First-principles data

harmonic transition-state theory on RPBE//rev-vdW-DF2 run on Al(C₂H₅)₂* → Al(C₂H₅)* + C₂H₅* on Al-terminated Al₃Ta(110) (remark: no saddle was found on the path) finished: log10(kf/s⁻¹) at 200 °C = 11.7, log10(kf/s⁻¹) at 300 °C = 12.0, log10(kf/s⁻¹) at 400 °C = 12.2, log10 kb (s⁻¹ per site, unit coverages) at 300 °C = 12.9
harmonic transition-state theory on optB88-vdW//rev-vdW-DF2 run on reaction Ni(iPr-amd)2* → Ni(CH3CH(CH3)NC(CH2)NCH(CH3)CH3)(iPr-amd)* + H* on Ni/Si-terminated NiSi(111), iPr-amd: N,N'-diisopropylacetamidinate (remark: the same calculation in rev-vdW-DF2 missed its lab check on barriers) finished: log10(kf/s⁻¹) at 200 °C = 0.6, log10(kf/s⁻¹) at 300 °C = 2.6, log10(kf/s⁻¹) at 400 °C = 4.0, log10 kb (s⁻¹ per site, unit coverages) at 300 °C = -6.0, base-10 logarithm of the reactive sticking coefficient at 300 °C = 0.0
harmonic transition-state theory on optB88-vdW//rev-vdW-DF2 run on elementary step MoOF₄* + B* → MoOF₃* + BF* on Mo(110) (remark: the same calculation in rev-vdW-DF2 missed its lab check on barriers) finished: log10 of the forward rate constant in site⁻¹ s⁻¹ at 200 °C and unit coverages = 6.0, log10 of the forward rate constant in site⁻¹ s⁻¹ at 300 °C and unit coverages = 7.2, log10 of the forward rate constant in site⁻¹ s⁻¹ at 400 °C and unit coverages = 8.0, log10 kb (s⁻¹ per site, unit coverages) at 300 °C = -2.1
harmonic transition-state theory on rev-vdW-DF2 run on dissociation of adsorbed Ni(CH₃N(CH₃)CH₂CHN(CH₃)CH₃) into adsorbed Ni and adsorbed CH₃N(CH₃)CH₂CHN(CH₃)CH₃ on Al/Ni-terminated NiAl(110) (remark: this method missed its lab check on barriers; the saddle has no imaginary mode on a rigid slab; DFT didn't follow the whole path) finished: log10(kf/s⁻¹) at 200 °C = -0.3, log10(kf/s⁻¹) at 300 °C = 1.9, log10(kf/s⁻¹) at 400 °C = 3.4, log10 kb (s⁻¹ per site, unit coverages) at 300 °C = 6.4
harmonic transition-state theory on optB88-vdW//rev-vdW-DF2 run on AlCl₂* → AlCl* + Cl* on Co(0001) (remark: the same calculation in rev-vdW-DF2 missed its lab check on barriers) finished: log10(kf/s⁻¹) at 200 °C = 11.7, log10(kf/s⁻¹) at 300 °C = 11.8, log10(kf/s⁻¹) at 400 °C = 11.9, log10 kb (s⁻¹ per site, unit coverages) at 300 °C = 10.1
harmonic transition-state theory on RPBE//rev-vdW-DF2 run on surface reaction IrCl(CO)₃(ads) + AlCl₃(ads) → Ir(CO)₃(ads) + AlCl₄(ads) on Al/Ir-terminated IrAl(110) (remark: only an estimate, as no saddle converged; further bonds break past the saddle) finished: log10 of the forward rate constant in site⁻¹ s⁻¹ at 200 °C and unit coverages = 8.3, log10 of the forward rate constant in site⁻¹ s⁻¹ at 300 °C and unit coverages = 9.2, log10 of the forward rate constant in site⁻¹ s⁻¹ at 400 °C and unit coverages = 9.7, log10 kb (s⁻¹ per site, unit coverages) at 300 °C = 5.8
harmonic transition-state theory on rev-vdW-DF2 run on the reaction Ni(CH2CHCH2)(Cp)* → Ni(Cp)* + CH2CHCH2* on Ni-terminated δ-Ni2Si(100) (axes b < a < c) (remark: this method missed its lab check on barriers; the saddle is mainly another motion than the bond's breaking) finished: log10(kf/s⁻¹) at 200 °C = 11.0, log10(kf/s⁻¹) at 300 °C = 11.3, log10(kf/s⁻¹) at 400 °C = 11.6, log10 kb (s⁻¹ per site, unit coverages) at 300 °C = 7.0, base-10 logarithm of the reactive sticking coefficient at 300 °C = 0.0
harmonic transition-state theory on RPBE//rev-vdW-DF2 run on loss of one H atom from adsorbed AlHF₂ to the surface, forming AlF₂* and H*, on Al-terminated Al₃Ti(110) finished: log10(kf/s⁻¹) at 200 °C = 10.2, log10(kf/s⁻¹) at 300 °C = 10.8, log10(kf/s⁻¹) at 400 °C = 11.2, log10 kb (s⁻¹ per site, unit coverages) at 300 °C = 11.0, base-10 logarithm of the reactive sticking coefficient at 300 °C = 0.0
harmonic transition-state theory on optB88-vdW//rev-vdW-DF2 run on Ti(CH₃)* + CH₂* formation from Ti(CH₂)(CH₃)* on the (210) plane of TiSi with a terminating Si layer (unit cell edges b < c < a) (remark: the same calculation in rev-vdW-DF2 missed its lab check on barriers) finished: log10(kf/s⁻¹) at 200 °C = 4.8, log10(kf/s⁻¹) at 300 °C = 6.3, log10(kf/s⁻¹) at 400 °C = 7.3, log10 kb (s⁻¹ per site, unit coverages) at 300 °C = 10.0
harmonic transition-state theory on RPBE//rev-vdW-DF2 run on reaction SiClI3* → SiClI2* + I* on Si-terminated ZrSi2(021) (axes c < a < b) (remark: the path may rise further; only an estimate, as no saddle converged; the reactant is unbound in this method, so this means little) finished: log10(kf/s⁻¹) at 200 °C = 13.0, log10(kf/s⁻¹) at 300 °C = 13.1, log10(kf/s⁻¹) at 400 °C = 13.1
harmonic transition-state theory on r2SCAN+rVV10//rev-vdW-DF2 run on SiHF* → SiF* + H* on the Si-terminated C54-TiSi₂(111) surface (remark: the same calculation in rev-vdW-DF2 missed its lab check on barriers; the surface itself rearranges) finished: log10(kf/s⁻¹) at 200 °C = 6.5, log10(kf/s⁻¹) at 300 °C = 7.5, log10(kf/s⁻¹) at 400 °C = 8.3, log10 kb (s⁻¹ per site, unit coverages) at 300 °C = 9.6
harmonic transition-state theory on RPBE//rev-vdW-DF2 run on Ru(0001) surface reaction between an adsorbed hfac ligand and NH₃* that produces H(hfac)* and NH₂*, Hhfac: hexafluoroacetylacetone (enol), hfac: hexafluoroacetylacetonate (remark: a lower minimum lies just before the saddle) finished: log10 of the forward rate constant in site⁻¹ s⁻¹ at 200 °C and unit coverages = 2.4, log10 of the forward rate constant in site⁻¹ s⁻¹ at 300 °C and unit coverages = 4.0, log10 of the forward rate constant in site⁻¹ s⁻¹ at 400 °C and unit coverages = 5.2
harmonic transition-state theory on RPBE//rev-vdW-DF2 run on the reaction CH2C* → CHC* + H* on Rh(211) finished: log10(kf/s⁻¹) at 200 °C = 10.4, log10(kf/s⁻¹) at 300 °C = 10.8, log10(kf/s⁻¹) at 400 °C = 11.1, log10 kb (s⁻¹ per site, unit coverages) at 300 °C = 6.1
harmonic transition-state theory on r2SCAN+rVV10//rev-vdW-DF2 run on reaction C2* → 2 C* on Al-terminated γ-TiAl(110) (remark: the same calculation in rev-vdW-DF2 missed its lab check on barriers; the saddle has no imaginary mode on a rigid slab; the surface itself rearranges; the barrier may be too low, as DFT didn't follow the whole path; the slab's lower magnetic state isn't used) finished: log10(kf/s⁻¹) at 200 °C = 2.2, log10(kf/s⁻¹) at 300 °C = 4.0, log10(kf/s⁻¹) at 400 °C = 5.3, log10 kb (s⁻¹ per site, unit coverages) at 300 °C = -0.6
harmonic transition-state theory on optB88-vdW//rev-vdW-DF2 run on COOH* → COH* + O* on W(110) (remark: the same calculation in rev-vdW-DF2 missed its lab check on barriers) finished: log10(kf/s⁻¹) at 200 °C = 11.3, log10(kf/s⁻¹) at 300 °C = 11.6, log10(kf/s⁻¹) at 400 °C = 11.9, log10 kb (s⁻¹ per site, unit coverages) at 300 °C = -3.6
harmonic transition-state theory on rev-vdW-DF2 run on *HCHO → *HCO + *H on t-WSi₂(112) (tetragonal phase, Si-terminated) (remark: this method missed its lab check on barriers) finished: log10(kf/s⁻¹) at 200 °C = 2.5, log10(kf/s⁻¹) at 300 °C = 4.3, log10(kf/s⁻¹) at 400 °C = 5.6, log10 kb (s⁻¹ per site, unit coverages) at 300 °C = 5.1, base-10 logarithm of the reactive sticking coefficient at 300 °C = 0.0
harmonic transition-state theory on optB88-vdW//rev-vdW-DF2 run on CCHCH₂CCCHCHC* → CHCHCCCH₂CHC* + C* on Ir(111) (remark: the same calculation in rev-vdW-DF2 missed its lab check on barriers) finished: log10(kf/s⁻¹) at 200 °C = -5.1, log10(kf/s⁻¹) at 300 °C = -1.9, log10(kf/s⁻¹) at 400 °C = 0.3, log10 kb (s⁻¹ per site, unit coverages) at 300 °C = 1.7
harmonic transition-state theory on rev-vdW-DF2 run on acetylacetone dissociation (Hacac* → acac* + H*) on Cu(111), Hacac: acetylacetone (enol), acac: acetylacetonate (remark: this method missed its lab check on barriers) finished: log10(kf/s⁻¹) at 200 °C = 3.5, log10(kf/s⁻¹) at 300 °C = 5.1, log10(kf/s⁻¹) at 400 °C = 6.2, log10 kb (s⁻¹ per site, unit coverages) at 300 °C = 5.7, base-10 logarithm of the reactive sticking coefficient at 300 °C = -6.6
harmonic transition-state theory on r2SCAN+rVV10//rev-vdW-DF2 run on CH₃CH(CH₃)NC(CH₃)NC(CH₃)CH₃(ads) → CH₃CH(CH₃)NC(CH₃)NC(CH₂)CH₃(ads) + H(ads) on CoSi(100) with mixed Co/Si termination (remark: the same calculation in rev-vdW-DF2 missed its lab check on barriers; the slab's lower magnetic state isn't used) finished: log10(kf/s⁻¹) at 200 °C = 11.2, log10(kf/s⁻¹) at 300 °C = 11.6, log10(kf/s⁻¹) at 400 °C = 11.9, log10 kb (s⁻¹ per site, unit coverages) at 300 °C = 7.3, base-10 logarithm of the reactive sticking coefficient at 300 °C = 0.0
harmonic transition-state theory on r2SCAN+rVV10//rev-vdW-DF2 run on reaction Ir(Cp)* → Ir(cyclo[CCHCHCHCH])* + H* on Si-terminated IrSi(011) (axes b < a < c) (remark: the same calculation in rev-vdW-DF2 missed its lab check on barriers) finished: log10(kf/s⁻¹) at 200 °C = -5.0, log10(kf/s⁻¹) at 300 °C = -2.0, log10(kf/s⁻¹) at 400 °C = 0.1, log10 kb (s⁻¹ per site, unit coverages) at 300 °C = 2.5
harmonic transition-state theory on rev-vdW-DF2 run on SiH₃Cl(ads) → SiH₃(ads) + Cl(ads) on CoSi₂(110) with mixed Co/Si termination (remark: this method missed its lab check on barriers; it probably has a faster way to split) finished: log10(kf/s⁻¹) at 200 °C = 7.8, log10(kf/s⁻¹) at 300 °C = 8.7, log10(kf/s⁻¹) at 400 °C = 9.3, log10 kb (s⁻¹ per site, unit coverages) at 300 °C = 1.7, base-10 logarithm of the reactive sticking coefficient at 300 °C = -3.2
harmonic transition-state theory on RPBE//rev-vdW-DF2 run on Ta(CH₂)(CH₃)₂Cl₂* → Ta(CH₃)₂Cl₂* + CH₂* on the N-terminated ε-TaN(101̄1) surface finished: log10(kf/s⁻¹) at 200 °C = 8.7, log10(kf/s⁻¹) at 300 °C = 9.5, log10(kf/s⁻¹) at 400 °C = 10.0, log10 kb (s⁻¹ per site, unit coverages) at 300 °C = 6.7
harmonic transition-state theory on r2SCAN+rVV10//rev-vdW-DF2 run on Al(C₂H₅)F(ads) → Al(C₂H₅)(ads) + F(ads) on CoAl(110) with mixed Al/Co termination (remark: the same calculation in rev-vdW-DF2 missed its lab check on barriers; the slab's lower magnetic state isn't used) finished: log10(kf/s⁻¹) at 200 °C = 7.2, log10(kf/s⁻¹) at 300 °C = 8.2, log10(kf/s⁻¹) at 400 °C = 8.9, log10 kb (s⁻¹ per site, unit coverages) at 300 °C = 11.6
harmonic transition-state theory on optB88-vdW//rev-vdW-DF2 run on reaction Ru(EtCp)* → Ru(cyclo[C(CHCH3)CHCHCHCH])* + H* on Ru/Si-terminated CsCl-type RuSi(110) (remark: the same calculation in rev-vdW-DF2 missed its lab check on barriers) finished: log10(kf/s⁻¹) at 200 °C = 2.5, log10(kf/s⁻¹) at 300 °C = 4.3, log10(kf/s⁻¹) at 400 °C = 5.6, log10 kb (s⁻¹ per site, unit coverages) at 300 °C = 9.2
harmonic transition-state theory on rev-vdW-DF2 run on PO* dissociation to O* and P* on the Si-terminated Mo₃Si(110) surface (remark: this method missed its lab check on barriers; the saddle has no imaginary mode on a rigid slab) finished: log10(kf/s⁻¹) at 200 °C = 11.2, log10(kf/s⁻¹) at 300 °C = 11.5, log10(kf/s⁻¹) at 400 °C = 11.7, log10 kb (s⁻¹ per site, unit coverages) at 300 °C = 4.3
harmonic transition-state theory on r2SCAN+rVV10//rev-vdW-DF2 run on the reaction MoO(OH)Br2* → MoO2Br2* + H* on Mo/N-terminated β-Mo2N(001) (remark: the same calculation in rev-vdW-DF2 missed its lab check on barriers) finished: log10(kf/s⁻¹) at 200 °C = 4.0, log10(kf/s⁻¹) at 300 °C = 5.5, log10(kf/s⁻¹) at 400 °C = 6.6, log10 kb (s⁻¹ per site, unit coverages) at 300 °C = -2.6
harmonic transition-state theory on RPBE//rev-vdW-DF2 run on AlH(CH₃)₂Cl(ads) → Al(CH₃)₂Cl(ads) + H(ads) on RhAl(110) with mixed Al/Rh termination (remark: a bond is so stretched that an adsorbate may be little more than its pieces) finished: log10(kf/s⁻¹) at 200 °C = 12.8, log10(kf/s⁻¹) at 300 °C = 12.8, log10(kf/s⁻¹) at 400 °C = 12.8
harmonic transition-state theory on rev-vdW-DF2 run on reaction H₂* + F* → HF* + H* on Si-terminated TaSi₂(101̄2) (remark: this method missed its lab check on barriers; DFT didn't follow the whole path) finished: log10 of the forward rate constant in site⁻¹ s⁻¹ at 200 °C and unit coverages = -2.0, log10 of the forward rate constant in site⁻¹ s⁻¹ at 300 °C and unit coverages = -0.1, log10 of the forward rate constant in site⁻¹ s⁻¹ at 400 °C and unit coverages = 1.2, log10 kb (s⁻¹ per site, unit coverages) at 300 °C = 8.3
harmonic transition-state theory on rev-vdW-DF2 run on loss of one H atom from adsorbed Nb(CH₃) to the surface, forming Nb(CH₂)* and H*, on Si-terminated NbSi₂(101̄2) (remark: this method missed its lab check on barriers; the barrier may be too low, as DFT didn't follow the whole path) finished: log10(kf/s⁻¹) at 200 °C = 0.7, log10(kf/s⁻¹) at 300 °C = 2.5, log10(kf/s⁻¹) at 400 °C = 3.8, log10 kb (s⁻¹ per site, unit coverages) at 300 °C = 3.5
harmonic transition-state theory on r2SCAN+rVV10//rev-vdW-DF2 run on reaction Ru(dmbd)* → Ru(CH3C(CH2)C(CH2)CH2)* + H* on Al-terminated RuAl(100), dmbd: 2,3-dimethylbutadiene (remark: the same calculation in rev-vdW-DF2 missed its lab check on barriers; the barrier may be too low, as DFT didn't follow the whole path) finished: log10(kf/s⁻¹) at 200 °C = 4.4, log10(kf/s⁻¹) at 300 °C = 5.8, log10(kf/s⁻¹) at 400 °C = 6.9, log10 kb (s⁻¹ per site, unit coverages) at 300 °C = 12.0
harmonic transition-state theory on RPBE//rev-vdW-DF2 run on the reaction CuI* + Al* → AlI* + Cu* on Al-terminated θ-CuAl2(001) (remark: the saddle is only one stage's, and another may be higher; a lower minimum lies just before the saddle; DFT didn't follow the whole path) finished: log10 of the forward rate constant in site⁻¹ s⁻¹ at 200 °C and unit coverages = 7.1, log10 of the forward rate constant in site⁻¹ s⁻¹ at 300 °C and unit coverages = 8.2, log10 of the forward rate constant in site⁻¹ s⁻¹ at 400 °C and unit coverages = 8.9
harmonic transition-state theory on r2SCAN+rVV10//rev-vdW-DF2 run on AlBr₃(ads) → AlBr₂(ads) + Br(ads) on Al₃Sc(111) with mixed Al/Sc termination (remark: the same calculation in rev-vdW-DF2 missed its lab check on barriers) finished: log10(kf/s⁻¹) at 200 °C = 11.3, log10(kf/s⁻¹) at 300 °C = 11.6, log10(kf/s⁻¹) at 400 °C = 11.7, log10 kb (s⁻¹ per site, unit coverages) at 300 °C = 9.5, base-10 logarithm of the reactive sticking coefficient at 300 °C = 0.0